DFT results

Compound  Symmetry  Theory  Result
platinum monosilicide  #12  r²SCAN+SOC  mean density of states in a window of roughly ±0.2 eV centred on E_F 0.277 states/eV per atom
Mg₆Co₂Ag  #164  SCAN+rVV10  heat of formation -0.01 eV per atom
Sc₃Pd₂Hg  #123  HSE06  heat of formation -0.89 eV per atom
Li₂PtBr₆  #225  LDA  V/N 26.3 A^3/atom